{"formula": "LaMoN3", "sg": "P21/m", "xc": "r2SCAN meta-GGA", "average Bader charge of La [e]": 2.04, "average Bader charge of Mo [e]": 2.28, "average Bader charge of N [e]": -1.44}
{"formula": "Ca2CrZrO6", "sg": "P2_1/c, monoclinic", "xc": "r2SCAN+U shifted to the HSE06 gap", "calculated absorption edge offset above E_g [eV]": 0.24, "lowest photon energy with direct absorption coefficient α_dir ≥ 10 μm⁻¹ [eV]": 2.65, "direct absorption coefficient at 589 nm [per μm]": 0.00, "ideal solar cell efficiency for a 0.5 μm thick absorber with direct absorption only [%]": 9.6}
{"formula": "Fe5Si", "sg": "P-3m1, trigonal", "xc": "r2SCAN meta-GGA", "plasma frequency [eV]": 5.19, "root mean square (RMS) electron velocity on the Fermi surface [×10⁵ m/s]": 4.34, "ρλ [×10⁻¹⁶ Ω m²]": 10.3, "lowest free-carrier plasma energy [eV]": 4.19, "ħω_p (max) [eV]": 5.63, "resistivity–mean free path product along the best axis [×10⁻¹⁶ Ω m²]": 9.00}
{"formula": "Ba4In2O7", "sg": "Cmcm, orthorhombic", "xc": "r2SCAN+rVV10", "average Bader charge of Ba [e]": 1.51, "average Bader charge of In [e]": 1.86, "average Bader charge of O [e]": -1.40}
{"formula": "YbNi5", "sg": "P6/mmm, hexagonal", "xc": "r2SCAN meta-GGA", "volume-specific absorption cross-section σ_abs/V of a small sphere in H₂O (400–700 nm) [μm²/μm³]": 16, "volume-specific absorption cross-section σ_abs/V of a small sphere in H₂O (700–1350 nm) [μm²/μm³]": 4.5}
{"formula": "CuPdO3", "sg": "Cmmm, orthorhombic", "xc": "r2SCAN+U", "net magnetization [μB per atom]": 0.0}
{"formula": "SrNi3Ga2", "sg": "P6/mmm, hexagonal", "xc": "r2SCAN meta-GGA", "nearest-neighbour bond length d(Ni–Ga) [Å]": 2.43, "nearest-neighbour bond length d(Sr–Ga) [Å]": 3.10}
{"formula": "Nb15W", "sg": "Cmmm, orthorhombic", "xc": "r2SCAN meta-GGA", "ε″ (interband, 0.5 eV)": 37, "ε″ (interband, 0.75 eV)": 12, "ε″ (interband, 1 eV)": 9.0, "ε″ (interband, 1.25 eV)": 11, "ε″ (interband, 1.5 eV)": 15, "ε″ (interband, 2 eV)": 19}
{"formula": "Pd5Cu7", "sg": "C2/m, monoclinic", "xc": "r2SCAN meta-GGA", "optical dielectric constant (real part, 633 nm)": -9.8, "absorptive part ε_2 of the complex permittivity for 633 nm light": 17}
{"formula": "Ti3V2Sb(PO4)6", "sg": "R3, rhombohedral", "xc": "r2SCAN+U", "shear modulus G [GPa]": 61.9, "E-modulus [GPa]": 156, "Poisson coefficient": 0.26, "crystal density [g/cm3]": 3.48, "bulk modulus B [GPa]": 105, "universal elastic anisotropy index": 0.23}
{"formula": "ZrPtAl", "sg": "Pnma, orthorhombic", "xc": "r2SCAN meta-GGA", "EFG tensor eigenvalue V_zz for Zr [×10²¹ V/m²]": 4.91, "electric field gradient asymmetry η at the zirconium nucleus": 0.35, "size of the Zr NMR quadrupolar coupling C_Q [MHz]": 20.9, "frequency of the uppermost Zr NQR line [MHz]": 6.13, "EFG tensor eigenvalue V_zz for Al [×10²¹ V/m²]": 1.22, "electric field gradient asymmetry η at the aluminum nucleus": 0.44}
{"formula": "Zr2Rh4Ga3", "sg": "C2/m, monoclinic", "xc": "r2SCAN meta-GGA", "remark": "elastically unstable", "C44 [GPa]": -29.3, "C55 [GPa]": 53.6, "C66 [GPa]": 74.1, "C15 [GPa]": 20.6, "C25 [GPa]": -11.1, "C35 [GPa]": -31.8}
{"formula": "LaBi2O4Cl", "sg": "P4/mmm, tetragonal", "xc": "r2SCAN meta-GGA", "EFG tensor eigenvalue V_zz for La [×10²¹ V/m²]": -13.2, "electric field gradient asymmetry η at the lanthanum nucleus": 0.00, "size of the La NMR quadrupolar coupling C_Q [MHz]": 65.5, "frequency of the uppermost La NQR line [MHz]": 14.0, "EFG tensor eigenvalue V_zz for Bi [×10²¹ V/m²]": -19.9, "electric field gradient asymmetry η at the bismuth nucleus": 0.00}
{"formula": "PuTa4O12", "sg": "I4/mmm, tetragonal", "xc": "r2SCAN meta-GGA", "in-plane (ab) hole effective mass [mₑ]": 6.7, "m_h* along c [mₑ]": 8.1}
{"formula": "Li3YSc2Te6", "sg": "C2/m, monoclinic", "xc": "r2SCAN+rVV10 shifted to the HSE06 gap", "refractive index along c* at a wavelength of 589 nm": 3.14, "RI at 589 nm (along b)": 3.80, "refractive index for 589 nm light polarised parallel to the a-axis": 3.81}
{"formula": "MnCo2", "sg": "P-3m1, trigonal", "xc": "r2SCAN meta-GGA", "density of electronic states at ε_F [per eV per atom]": 0.59}
{"formula": "LaYScZn", "sg": "P4mm, tetragonal", "xc": "r2SCAN meta-GGA", "d(log moment)/d(log volume)": 0.68, "bulk modulus B [GPa]": 45.8}
{"formula": "Ta3TeI3Br4", "sg": "P3m1, trigonal", "xc": "HSE06 hybrid DFT", "calculated E_gap [eV]": 1.4}
{"formula": "BaCa2Ga2Al3", "sg": "P6_3/mmc, hexagonal", "xc": "r2SCAN meta-GGA", "ε″ (interband, 3 eV)": 13, "ε″ (interband, 5 eV)": 5.7}
{"formula": "Sc5Al", "sg": "Cmmm, orthorhombic", "xc": "r2SCAN meta-GGA", "T_CW [K]": 111}
{"formula": "C7H8Br3N", "sg": "P2_1/c, monoclinic", "xc": "r2SCAN+rVV10", "energy separation between the two highest valence bands [eV]": 0.00}
{"formula": "Mn2PaSe6", "sg": "C2/m, monoclinic", "xc": "r2SCAN+rVV10", "E_F-referenced center of mass of the occupied Se 4p partial DOS [eV]": -3.06}
{"formula": "Y4Fe3C5", "sg": "C2/m, monoclinic", "xc": "r2SCAN meta-GGA", "plasma frequency [eV]": 1.14, "root mean square (RMS) electron velocity on the Fermi surface [×10⁵ m/s]": 1.51, "ρλ [×10⁻¹⁶ Ω m²]": 63.0, "lowest free-carrier plasma energy [eV]": 0.83, "ħω_p (max) [eV]": 1.33, "resistivity–mean free path product along the best axis [×10⁻¹⁶ Ω m²]": 50.6}
{"formula": "BiSbCl", "sg": "C2/m, monoclinic", "xc": "r2SCAN+rVV10", "CBM effective mass [mₑ]": 0.25}
{"formula": "CsAgPaSe4", "sg": "P21/m", "xc": "r2SCAN+rVV10", "V/N [Å^3/atom]": 28}
{"formula": "KBiCd2F8", "sg": "Pmmm, orthorhombic", "xc": "HSE06 hybrid DFT", "calculated E_gap [eV]": 5.6}
{"formula": "La2Ag5Al3", "sg": "P-4m2, tetragonal", "xc": "r2SCAN meta-GGA", "CIELAB lightness L*": 82, "redness (a*)": 2, "CIELAB b*": 11, "CIELAB chroma": 11}
{"formula": "SrThS3", "sg": "Pnma, orthorhombic", "xc": "r2SCAN+rVV10", "hole effective mass along [100] [mₑ]": 0.68, "m_h* along c [mₑ]": 1.4, "m_h* (∥ b) [mₑ]": 1.6}
{"formula": "Sr2Mg(OH)6", "sg": "P2_1/c, monoclinic", "xc": "r2SCAN meta-GGA", "energy separation between the two highest valence bands [eV]": 0.01}
{"formula": "NiGaV3Se8", "sg": "R3m, rhombohedral", "xc": "HSE06 hybrid DFT", "calculated E_gap [eV]": 0.0}
{"formula": "Ag2In2Te3Se", "sg": "C2", "xc": "r2SCAN+rVV10", "energy separation between the two highest valence bands [eV]": 0.04}
{"formula": "K3YSc2S6", "sg": "C2/m", "xc": "r2SCAN meta-GGA", "n-type DOS effective mass [mₑ]": 1.7, "N_C (300 K) [per cm³]": 5.6e+19, "energy difference between the first and second conduction bands [eV]": 0.24, "effective mass of a hole (m*_h) [mₑ]": 0.82, "valence band DOS mass [mₑ]": 1.6, "effective density of states for holes at T = 300 K [per cm³]": 5.2e+19}